Simulation summary

| Crystal | Space group | Case | Method | Calculated direct band gap [eV] |
|---|---|---|---|---|
| HfZrSn2S8 | P2/m | - | PBEsol0 | 2.237 |
| Al3As6Ga4Sb | No. 160 | +0.75% shear strain between [11-20] and [0001] | r2SCAN meta-GGA | 0.242 |